Computed values

crystal  symmetry  method  remark  bulk modulus B [GPa]
CoTa₅  Cmmm  PBEsol  -  215
SrHe₂TiF₆  Fm-3m  LDA  -  62
AgCuRbFrTe₂  C2/m  PBEsol  -  30
Mo₂WNbSi₈  Pmmm  PET-OMat-S (machine-learned potential)  -  197
NbCr  Pm-3m  LDA  -  239
Fr2K2BrCl3  Pm  PBEsol  -  15
Zr₂HfGeO₈  P2/m  PBEsol  -  218
ZnCdGeO₄  Imma  PBEsol  -  146
VGeO4  I-4  PBEsol  -  17
AlHf₄AsN₂  P-6m2  PET-MAD-S 1.6 (machine-learned potential)  -  155
WTi  Cmmm  r2SCAN  -  206
CoMn₂  P-3m1  PBEsol  doubtful  191
Cd3Pt4Ga  I4/mmm  PET-OMAD-S (machine-learned potential)  -  163
HgMg₂I₄  R-3m  rVV10  -  17
Cd₃Be₃SeTe₅  P3m1  PET-MAD-S 1.6 (machine-learned potential)  -  46
Ga₂GeTe  I-42d  PET-OMat-S (machine-learned potential)  -  41
TiIrRuCu  Pmmm  PET-OMAD-S (machine-learned potential)  -  232
IrCdRbBr₆  P312  PBEsol  -  15
Sc₄AsS₄  I4/m  SevenNet-0 (machine-learned potential)  -  74
Ti3Ta6MoW2  Immm  PET-OMAD-S (machine-learned potential)  -  168
Sr₃SSe₂  Immm  PET-OMAD-S (machine-learned potential)  -  49
AlBiCu₂OSe₃  P1  SevenNet-0 (machine-learned potential)  -  51
AuMoZr₂  P4/mmm  PBEsol  -  155
AlZn₂Y₄Mg  R-3m  PBEsol  -  59
GaAl4As4Sb  Imm2  PBEsol  -  67
ordered Sn₀.₃₇₅Ge₀.₂₅Si₀.₃₇₅  P3m1  PBEsol  -  59
MoHf₂  P-3m1  PBEsol  -  146
Li2CdGeSe2Te2  Fmm2  PBEsol  -  32
SnFe₉Si₂  Immm  MACE-MPA-0 (machine-learned potential)  -  187
BaTeF₆  C2/m  PBEsol  -  16
Fr2TlGaCl6  Fm-3m  HSE06  -  19
ScPb2TaO6  Amm2  PBEsol  -  120